- Co3Pd4Be5 [P4/mmm]: r2SCAN (remark: the magnetic order is undecided) maximum on-site magnetic moment 2.14 μB, spontaneous magnetization 0.47 T, abs((N_↑ − N_↓)/(N_↑ + N_↓)) at E_F 28 %, ferromagnetic stabilization energy relative to the lowest competing magnetic order 0.0 meV per magnetic atom
- MnAl2 [C2/c]: r2SCAN maximum on-site magnetic moment 3.02 μB, spontaneous magnetization 0.00 T, abs((N_↑ − N_↓)/(N_↑ + N_↓)) at E_F 0.00 %, ferromagnetic stabilization energy relative to the lowest competing magnetic order -123 meV per magnetic atom
- Ba4CoS5 [Pnma]: r2SCAN maximum on-site magnetic moment 2.29 μB, spontaneous magnetization 0.00 T, ferromagnetic stabilization energy relative to the lowest competing magnetic order -29 meV per magnetic atom
- Rb3Li4TlCo6W4O22 [P1]: r²SCAN+U maximum on-site magnetic moment 2.43 μB, spontaneous magnetization 0.00 T, ferromagnetic stabilization energy relative to the lowest competing magnetic order -85 meV per magnetic atom
- Ca2RuO5 [P212121]: r2SCAN (remark: the magnetic order is undecided) maximum on-site magnetic moment 0.95 μB, spontaneous magnetization 0.23 T, ferromagnetic stabilization energy relative to the lowest competing magnetic order 0.0 meV per magnetic atom
- Cr2GeO5 [P-1]: r²SCAN+U maximum on-site magnetic moment 2.42 μB, spontaneous magnetization 0.00 T, ferromagnetic stabilization energy relative to the lowest competing magnetic order -27 meV per magnetic atom
- Co3TeO5 [P-1]: r²SCAN+U+rVV10 maximum on-site magnetic moment 2.57 μB, spontaneous magnetization 0.00 T, ferromagnetic stabilization energy relative to the lowest competing magnetic order -33 meV per magnetic atom
- Li6TiSi [Cmcm]: r2SCAN maximum on-site magnetic moment 1.00 μB, spontaneous magnetization 0.00 T, abs((N_↑ − N_↓)/(N_↑ + N_↓)) at E_F 0.00 %, ferromagnetic stabilization energy relative to the lowest competing magnetic order -14 meV per magnetic atom
- Cu2Fe2WS5 [Cmcm]: r²SCAN+rVV10 maximum on-site magnetic moment 2.68 μB, spontaneous magnetization 0.00 T, abs((N_↑ − N_↓)/(N_↑ + N_↓)) at E_F 0.00 %, ferromagnetic stabilization energy relative to the lowest competing magnetic order -173 meV per magnetic atom
- RbTiTe2 [C2/m]: r2SCAN (remark: the magnetic order is undecided) maximum on-site magnetic moment 0.90 μB, spontaneous magnetization 0.00 T, ferromagnetic stabilization energy relative to the lowest competing magnetic order -1 meV per magnetic atom
- Mn2CdSn [I4/mmm]: r²SCAN+rVV10 maximum on-site magnetic moment 3.83 μB, spontaneous magnetization 0.00 T, abs((N_↑ − N_↓)/(N_↑ + N_↓)) at E_F 0.00 %, ferromagnetic stabilization energy relative to the lowest competing magnetic order -72 meV per magnetic atom
- Sr4CoN3 [C2/m]: r2SCAN maximum on-site magnetic moment 2.05 μB, spontaneous magnetization 0.00 T, abs((N_↑ − N_↓)/(N_↑ + N_↓)) at E_F 0.00 %, ferromagnetic stabilization energy relative to the lowest competing magnetic order -17 meV per magnetic atom
- Bi3Fe2SbO10 [Pnnm]: r²SCAN+U+rVV10 maximum on-site magnetic moment 4.00 μB, spontaneous magnetization 0.00 T, ferromagnetic stabilization energy relative to the lowest competing magnetic order -15.1 meV per magnetic atom
- Fe3AsO6 [R-3]: r²SCAN+U maximum on-site magnetic moment 3.70 μB, spontaneous magnetization 0.00 T, ferromagnetic stabilization energy relative to the lowest competing magnetic order -141.1 meV per magnetic atom
- AlVBO5 [P21/c]: r²SCAN+U (remark: the magnetic order is undecided) maximum on-site magnetic moment 0.80 μB, spontaneous magnetization 0.16 T, ferromagnetic stabilization energy relative to the lowest competing magnetic order 0.0 meV per magnetic atom
- NbVSb4 [Cm]: r2SCAN (remark: the magnetic order is undecided) maximum on-site magnetic moment 0.42 μB, spontaneous magnetization 0.00 T, abs((N_↑ − N_↓)/(N_↑ + N_↓)) at E_F 0.00 %, ferromagnetic stabilization energy relative to the lowest competing magnetic order -1 meV per magnetic atom